According to r2SCAN+rVV10 with HSE06 band edges, the SrF2(111) [Fm-3m]/CdS(111)B [F-43m] heterojunction, fit 3 has a valence band offset of SrF2 with respect to CdS of -3.99 eV and a conduction band offset of SrF2 with respect to CdS of 2.97 eV.

According to r2SCAN+rVV10 with HSE06 band edges, SnSe2 on WSe2 has a conduction band offset of SnSe2 with respect to WSe2 of -1.49 eV.

According to r2SCAN+rVV10, BaSnO3(110) [Pm-3m] deposited on Ba2CaWO6(112) [I4/m], fit 3 has a work of separation W_sep of 2.91 J/m², a shortest interatomic distance across the interface of 1.99 Å and an interfacial dipole shift of 0.569 eV.

At the r2SCAN+rVV10 level, SrZrO3(010) [Pnma] deposited on SrSnO3(010) [Pnma] shows a work of separation W_sep of 3.17 J/m², a shortest interatomic distance across the interface of 2.05 Å and an interfacial dipole shift of -1.97 eV.

According to r2SCAN+rVV10 with HSE06 band edges, the Sr2Ta2O7(010) [Cmcm]/AgGaS2(101) [I-42d] heterojunction has a valence band offset of Sr2Ta2O7 with respect to AgGaS2 of -1.52 eV and a conduction band offset of Sr2Ta2O7 with respect to AgGaS2 of 0.571 eV.

At the r2SCAN+rVV10 level, Fe(110) [Im-3m] deposited on BiOCl(001) [P4/nmm], fit 2 shows a shortest interatomic distance across the interface of 2.36 Å and an interfacial dipole shift of 0.545 eV.

At the r2SCAN level, the ThNi2RuBe2 (001) surface (#65) (spin-restricted) shows a surface energy per unit area of 2.23 J/m².

At the r2SCAN level, Y2B2O (#166) shows a net magnetic moment μ of 0.00 Bohr magnetons per atom.

According to a dielectric-dependent hybrid with spin–orbit coupling, the β-(In0.25Ga0.75)2O3–β-Al0.75In0.25GaO3 heterointerface, (010) orientation, at the in-plane lattice constant of β-In0.25Ga1.75O3 (remark: this method failed a lab check: barrier for holes) has a valence band offset of β-(In0.25Ga0.75)2O3 with respect to β-Al0.75In0.25GaO3 of -0.0130 eV.

According to r2SCAN+rVV10 with HSE06 band edges, the BN(0001) [P63/mmc]/CuAlS2(110) [I-42d] heterojunction, fit 2 has a valence band offset of BN with respect to CuAlS2 of -0.112 eV and a conduction band offset of BN with respect to CuAlS2 of 2.27 eV.

At the PBEsol level, the Zr3P (301) surface (#62) shows a work function φ of 3.53 eV.

According to r2SCAN+rVV10, GaSb(100) [F-43m] deposited on CuInTe2(001) [I-42d], fit 2 has a work of separation W_sep of 1.93 J/m², a shortest interatomic distance across the interface of 2.52 Å and an interfacial dipole shift of -0.588 eV.